Computed values

Formula; Space group; Case; Method; Result
K₅AuO₂Te; P4/mmm; -; HSE06; "shear modulus (Hill average) 11.39 GPa; Young's modulus (Hill average) 29.48 GPa; elastic constant C11 42.86 GPa; elastic constant C12 8.76 GPa; elastic constant C13 15.41 GPa; elastic constant C33 53.44 GPa"
CsAgAu₂Se₂; C2/m; neutral Ag vacancy, 36-atom cell; r²SCAN; "mean outward shift of the defect site's first shell of neighbours -0.085 Å; largest shift of a host atom 0.157 Å"